Calculated properties

Within DD-RSH-CAM, substitutional Mo on the Ti site (MoTi) in rutile TiO₂ [P4₂/mnm] is found to have an emission width at 300 K (hole capture at charge +1) of 0.74 eV.

The Ta interstitial (Taᵢ) in α-Si₃N₄ was studied in HSE06 (remark: a lower state may be missing; this method missed its lab check on levels), where its emission width at 300 K (electron capture at charge +2) equals 0.53 eV.